DFT results

Compound, Method, Remark, Result
Al on InGaAs2(110), r²SCAN with HSE06 band edges, this method failed a lab check: a barrier's change between two contacts on one III–V crystal; this method failed a lab check: a barrier's change between two nitrides or other such compounds on Si or Ge, n-type barrier height -0.0904 eV; p-type barrier height 0.609 eV
monoclinic TiS3(001) on cubic InP(110), r²SCAN+rVV10, -, work per unit area to separate the interface into two free surfaces 0.288 J/m2; smallest cross-interface atomic separation 3.33 angstrom; interface dipole Δ -0.0753 eV
fcc Pt(100) on thortveitite-type In2Si2O7(110), r²SCAN+rVV10 with HSE06 band edges, this method failed a lab check: a barrier's change between two metals on one substrate, n-type barrier height 1.39 eV; p-type barrier height 3.39 eV
cubic LaS(100) on orthorhombic Bi2SiO5(110), r²SCAN+rVV10 with HSE06 band edges, this method failed a lab check: a barrier's change between two metals on one substrate, n-type barrier height -0.105 eV; p-type barrier height 3.84 eV